DFT results

We ran r2SCAN on HSE06 geometries on a defect pair of a substitutional Ti impurity at the Hf site and a substitutional C impurity at the O site in baddeleyite-type hafnium oxide (charge -1, spin 1/2, on the O site with 4 Hf at a mean 2.20 Å, about C1 symmetry, nucleus: Ti with 6 O at 1.93 to 2.36 Å and 1 C at 1.98 Å, part of the defect, 1.98 Å from the atom with the most spin) (remark: this charge is never the stable one) and found that its Voronoi atomic spin population ρ is -0.023 electrons. We ran r2SCAN+rVV10 on the band of the O-H stretch of weakly hydrogen-bonded OH bonded to Si (the higher in wavenumber of 2 such; 2 modes per cell) at the reacting site before the step O-H* + HfCp(NMe2)3 → O-Hf(C5H5)(NMe2)2* + HNMe2 on α-cristobalite SiO2(101) with 4.9 single silanols per nm² (1.6 nm² cell) (remark: not checked against measurements) and found that its absolute IR intensity A per cell (E-field perpendicular to the surface) is 7.8 km/mol. When the (100) cubic cadmium selenide surface in F-43m (relaxed 1×1 slab with Se and Cd terminations, thickness 18.4 Å, interlayer spacing at the cut 1.53 Å, outermost Se of the Se-terminated surface) is calculated with DFT-r2SCAN (remark: may depend on the slab's thickness), the outward relaxation relative to the bulk-terminated position is 0.01 Å, the magnitude of the lateral shift from the unrelaxed bulk position is 0.00 Å, the Bader effective charge Q is -0.42 e, the closest Se-Cd contact is 2.627 Å and the atomic magnetic moment is 0.48 Bohr magnetons. We ran HSE06//r2SCAN+rVV10 on the removal of one surface atom as H2O(g) on (010) surface of α-MoO3 with 5.4 HCl per nm² adsorbed on the clean surface (1.29 nm² supercell) (remark: not checked against measurements; a rebuilt layer, which a real surface needn't reach; an upper bound; the slab may be too thin) and found that its E_rem, lowest value among the sites found, any ligands sourced from the surface is 3.61 eV. We ran r2SCAN + harmonic transition-state theory on interstitial Cl diffusion in hexagonal niobium nitride in P-6m2 (kick-out configuration with Cl in place of N at the energy minimum, transport along the fastest axis [001]) (remark: not checked against measurements; the small cell strains the interstitial, raising its energy; the small cell strains the saddle, raising its energy; a lower path may have been missed; most of the impurity would be trapped at vacancies, so a measured diffusivity would be lower; reaching this path from the most stable site may cost more) and found that its common logarithm of the diffusion constant in m² s⁻¹ at 100 °C is -55.9, its common logarithm of the diffusion constant in m² s⁻¹ at 400 °C is -34.0, its common logarithm of the diffusion constant in m² s⁻¹ at 800 °C is -23.8, its effective activation energy of diffusivity, −k_B d(ln D)/d(1/T), at 400 °C is 3.64 eV and its log10 of the diffusion pre-exponential factor D_0 (m²/s) at 400 °C is -6.7. When a Zn atom (bonded to 4 O; 3.88 Å from the defect) at an O vacancy holding two H (charge 0; as two H on metals; the missing O was bonded to 3 In and 1 Ga; nearest metals Ga at 1.8 Å, In at 2.3 Å, In at 2.4 Å, In at 2.5 Å and In at 3.6 Å) in amorphous oxide with a metal composition of In:Ga:Zn = 10:1:1 is calculated with DFT-r2SCAN (remark: not checked against measurements; a learned potential made the glass; includes a lasting rearrangement of the glass; with the core hole its sign may differ), the initial-state Zn 1s binding energy relative to the average for zinc in the defect-free film is 0.00 eV and the initial-state Zn 1s core-level shift (CLS) from the same atom's binding energy in the pristine structure is -0.34 eV. We ran r2SCAN+rVV10 on antipolar orthorhombic (Pbca) Hf0.25Zr0.75O2 with Y on 12.5% of the cation sites and compensating vacancies on 3.12% of the O sites (stress-free, one quasi-random Zr21Hf7Y4O62 cell) and found that its Bader charge of Y (average) is 2.25 e, its Bader charge of Zr (average) is 2.68 e, its Bader charge of Hf (average) is 2.72 e and its Bader charge of O (average) is -1.36 e. We ran r2SCAN+rVV10 on the etch step *GeF + *O + HF(g) + HF(g) → *GeF-F + *O-H + HF(g) (HF splitting its H-F bond over GeF and O, with a second HF as the proton's relay) on fluorinated rutile GeO2(110), with 5.6 terminal F and 5.6 bridging F per nm² (1.07 nm² cell) (remark: not checked against measurements; other bonds change too; sensitive to the slab's thickness) and found that its energy barrier from the adsorbed reactants to the transition state is 2.45 eV, its transition-state energy relative to the separated reactants is 1.64 eV and its E_a,rev (from adsorbed products) is 0.71 eV. When a Si atom (bonded to 4 Si at 2.35 to 2.37 Å; 2.4 Å from the defect's centre; 2.0 Å into the Si0.75Ge0.25 from the interface) at a Si vacancy (charge -1; spin moment 1 μB; 3.4 Å into the Si0.75Ge0.25 from the interface) in a stack of SiO2 on Si0.75Ge0.25(001) pseudomorphic to Si is calculated with r2SCAN ΔSCF on HSE06 geometries (remark: atoms' shifts narrowly missed their lab check; one small model of the interface; the alloy is an ordered stand-in; the mean of any spin-split line; atoms move off their sites; a bond of the stack has broken; the defect has rebonded away from its first site; the frozen core made Si's shifts 12% too large in test molecules), the Si 2p XPS chemical shift relative to the average binding energy inside defect-free Si0.75Ge0.25 is -0.65 eV. When interstitial H in amorphous In-Y oxide (In:Y = 5:1) (mean over sites) is calculated with HSE06 (relaxed in HSE06) (remark: a learned potential made the glass; not checked against measurements; only 4 of 12 sites gave a value; a larger cell would probably lower r2SCAN's barrier at some sites), the lowest elementary-step barrier for H leaving a metal to become a hydroxyl, charge -1 is 1.04 eV. When the gas-phase protolysis RhCp(CO)2 + CH3CH2OH → Rh(CH3CH2O)(CO)2 + CpH is calculated with r2SCAN-D4//ωB97X-D3(BJ) (remark: the same calculation in ωB97M-V missed its lab check on activation energies; the saddle lies below the separated products), the enthalpy of the singlet transition state relative to the separated reactants at 298 K is 74.4 kJ/mol. We ran r2SCAN+rVV10 on rev-vdW-DF2 geometries on an ordered monolayer of the carboxylic acid C13H10O2 (R-COOH → RCOO* + H*, R = biphenyl-4-yl, H* on a surface anion) on bare wurtzite ZnO(10-10) (2.39 molecules per nm², 2 per cell) (remark: this kind of calculation missed its lab check; such changes were mostly too negative) and found that its vacuum level shift ΔE_vac on coating, excluding band bending is -0.85 eV. When the reaction IrH(CO)4* → Ir(CO)4* + H* on Ir(111) precovered with 5.8 NH per nm² (1.03 nm² cell) is calculated with RPBE//rev-vdW-DF2 (remark: the layer rearranges into a higher form than its reference, and a lower one may exist; the clean surface's value is doubtful), the transition-state energy relative to that on the clean surface, both referenced to the gas phase is 1.02 eV. We ran DFT-r2SCAN on an O atom (bonded to 2 Ga and 1 Zn; 2.94 Å from the defect) at an O vacancy holding one H (charge +1; as H on metal; the missing O was bonded to 1 In, 1 Ga and 1 Zn; nearest metals Zn at 1.8 Å, In at 2.0 Å, Ga at 2.5 Å, Ga at 3.3 Å and In at 3.7 Å) in amorphous InGaZnO4 cooled from the melt at 3 K/ps (remark: such values missed their lab check; a learned potential made the glass) and found that its ¹⁷O NMR quadrupolar coupling parameter C_Q is -4.70 MHz and its quadrupolar asymmetry parameter η_Q is 0.74. We ran PBE0-D3(BJ)//ωB97X-D3(BJ) on the Cp2WH2 + TiCl4 → Cp2W(H)Cl + TiHCl3 exchange in the gas phase (remark: not checked against measurements) and found that its 298 K reaction enthalpy is 109.8 kJ/mol. When the band of the W-O stretch of O bonded to Hf and two W (one mode per cell) at the reacting site after the step HfCl4 → HfCl3* + Cl* on W(110), with half a layer of O in threefold hollows (2×1) (1.1 nm² cell) is calculated with r2SCAN+rVV10 (remark: the product may have lower forms), the mean length of the bonds involved in the stretch is 2.148 Å and the Cartesian interatomic force constant along the bond is 5.6 eV/Å². When a shorted capacitor of tetragonal (P4mm) PbZr0.5Ti0.5O3 (001) between TiN(001) electrodes (16 cation planes thick, ending in (Zr,Ti)O2 below and PbO above, ordered alloy, rock-salt TiN strained to fit the film, abrupt single-domain model) is calculated with r2SCAN+rVV10 (remark: not checked against measurements; the electrode is strained by up to 5.5%; carriers spilled into the film in r2SCAN+rVV10, so barriers and fields reflect a pinned band edge, not the interface), the top-electrode voltage at which both polarization states are equally stable (to first order) is -0.39 V. We ran LAK on r2SCAN geometries on a Ga atom (neighbours O at 1.80, 1.81, 1.89 and 1.90 Å; nearest metal Ga at 3.02 Å; 3.24 Å from the defect) at interstitial H (charge +1; as a hydroxyl; nearest metals Ga at 2.6 Å, In at 2.7 Å, In at 2.7 Å, Zn at 3.2 Å and Ga at 3.2 Å) in amorphous oxide with a metal composition of In:Ga:Zn = 2:3:1 (remark: such values missed their lab check; a learned potential made the glass; includes a lasting rearrangement of the glass) and found that its gallium-71 quadrupolar coupling C_Q is 22.7 MHz and its quadrupolar asymmetry parameter η_Q is 0.66. We ran DFT-r2SCAN on a Zn atom (bonded to 4 O; 3.48 Å from the defect) at an O vacancy with one H 2.6 Å away (charge -1; as H on metal; the missing O was bonded to 4 Zn; the metals nearest to the vacant site are Zn at 1.5 Å, Zn at 1.6 Å, Zn at 1.8 Å, Zn at 2.1 Å and Zn at 3.5 Å) in amorphous Ga-Zn-O with Ga:Zn = 1:2 (remark: not checked against measurements; a learned potential made the glass; metals trap two of the electrons, and in HSE06 such forms are almost never as stable as charge +1; without the cell's charged background, about 0.2 eV higher per unit of positive charge; with the core hole its sign may differ) and found that its initial-state Zn 1s binding energy relative to the average for zinc in the defect-free film is -0.25 eV and its initial-state Zn 1s core-level shift (CLS) from the same atom's binding energy in the pristine structure is -0.15 eV. We ran LAK on r2SCAN geometries on an In atom (bonded to 6 O; 3.63 Å from the defect) at interstitial H (charge +1; as a hydroxyl; nearest metals In at 2.5 Å, In at 2.6 Å, Ga at 2.6 Å, In at 3.0 Å and In at 3.3 Å) in amorphous In-Ga-O with In:Ga = 2:1 (remark: such values missed their lab check, which had only other elements; a learned potential made the glass) and found that its C_Q (e²qQ/h) of ¹¹⁵In is -191 MHz. When cleavage on the (111) plane of ZrN in Fm-3m (with a stepped cut in a cell of 6.49 × 6.49 Å at 60°) is calculated with DFT-r2SCAN (remark: not checked against measurements; r2SCAN probably overstates the clean faces' magnetism), the relaxed W_sep (two-surface total, lowest-energy r2SCAN geometry found) is 5.16 J/m2. When cleavage through a sheet of Mn on Mo sites in the (100) plane of cubic molybdenum in Im-3m (1 Mn per 4 primitive in-plane unit cells (planar density 2.52 × 10¹⁴ cm⁻²), electrically neutral cell, fracture plane between layers initially 1.58 Å apart) is calculated with DFT-r2SCAN (remark: r2SCAN probably overstates the clean faces' magnetism), the cohesive stress at a rigid separation of 0.25 Å is 28.3 GPa, the cohesive stress at a rigid separation of 0.45 Å is 38.0 GPa, the cohesive stress at a rigid separation of 0.65 Å is 40.2 GPa, the cohesive stress at a rigid separation of 0.9 Å is 37.2 GPa, the cohesive stress at a rigid separation of 1.4 Å is 25.6 GPa and the cohesive stress at a rigid separation of 2.2 Å is 11.9 GPa. We ran DFT-HSE06 on P migration by the interstitial mechanism in rhombohedral LaAlO3 in R-3c (path: the lowest for long-range travel, charge -1) (remark: depends on the cell's size; not checked against measurements) and found that its migration energy barrier is 1.23 eV. We ran DD-PBE0 on HSE06 geometries on Ga on Al's site next to Si on Al's site in theta-Al2O3 in C2/m (charge 0, spin 1/2, on the Al site with 4 O at a mean 1.77 Å and the Al site with 4 O at a mean 1.77 Å, about C1 symmetry, nucleus: O with 1 Si at 1.66 Å, 1 Al at 1.80 Å and 1 Ga at 1.95 Å, 1.66 Å from the atom with the most spin) (remark: this charge is never the stable one) and found that its ¹⁷O A_iso is -214 MHz, its A_dip(¹⁷O) (A∥ = A_iso + 2A_dip) is -20.8 MHz, its nuclear quadrupole coupling constant of ¹⁷O is 4.22 MHz and its Voronoi atomic spin population ρ is 0.136 electrons. When Fe adatom on free-standing monolayer 2H-MoSe2 is calculated with rev-vdW-DF2 (remark: not checked against measurements), the formation energy of the neutral defect relative to bulk bcc Fe is 3.17 eV. When a Ga atom (bonded to 6 O at 1.92 to 2.12 Å) in non-crystalline Ga2O3 (pristine, quenched model 7) is calculated with HSE06 on r2SCAN geometries (remark: such values missed their lab check; a learned potential made the glass), the gallium-71 quadrupolar coupling C_Q is -18.2 MHz. We ran DD-r2SCAN on Al on Ti's site in tetragonal SrTiO3 in I4/mcm (net spin 1 μB at charge 0 and 0 μB at charge -1) (remark: one charge is never the lowest (negative U); depends on the cell's size; may include a distortion of the host itself; from an extrapolated curve; such values missed their lab check) and found that its E(q = 0, R_eq of q = -1) − E(q = 0, R_eq of q = 0) is 1.02 eV and its S_HR in charge state 0, from the geometry of charge state -1 is 29. When the gas-phase reaction MoH2Cp2 + Si(CH3)(OSiH3)3 → MoH2(CH3)Cp + Si(OSiH3)3(cyclo[CHCHCHCHCH]) (second reactant: a molecular model of a methyl; surface modeled: a low-k organosilicate) is calculated with ωB97M-V//ωB97X-D3(BJ) (remark: not checked against measurements), the 298 K reaction enthalpy is 301.3 kJ/mol, the free enthalpy of reaction Δ_rG at 100 °C and 1 bar is 285.9 kJ/mol, the free enthalpy of reaction Δ_rG at 200 °C and 1 bar is 281.7 kJ/mol, the free enthalpy of reaction Δ_rG at 300 °C and 1 bar is 277.3 kJ/mol and the free enthalpy of reaction Δ_rG at 400 °C and 1 bar is 272.8 kJ/mol. When the elementary step Co(Me-amd)(ads) + O(ads) → Co(ads) + CH3NC(CH3)(O)NCH3(ads) on Co(0001) (Me-amd: N,N'-dimethylacetamidinate) is calculated with RPBE//rev-vdW-DF2 (remark: this method puts whole depositions too far uphill), the ΔE_r (each adsorbed species calculated separately) is 1.48 eV. When the gas-phase dissociative electron attachment e⁻ + InCl2(iPr-amd) → InCl2⁻ + iPr-amd (iPr-amd: N,N'-diisopropylacetamidinato) is calculated with PBE0-D3(BJ)//ωB97X-D3(BJ) (remark: not checked against measurements), the thermodynamic threshold energy at 0 K is 0.31 eV. When a substitutional P impurity at the Y site in yttrium aluminum garnet (YAG) is calculated with r2SCAN with HSE06 band edges, the q_min (lowest stable charge state) is -2 e. We ran DFT-r2SCAN on beryllium-doped ZrO2, antipolar orthorhombic phase (Pbca), 3.12% of cation sites doped, 1.56% of oxygen sites vacant as compensation (Zr31BeO63 SQS supercell, one configuration, matched to the polar phase's (111) plane at -2% biaxial strain, own lowest-energy orientation) (remark: not checked against measurements) and found that its energy relative to the polar orthorhombic Pca2_1 film is -23.1 meV per formula unit.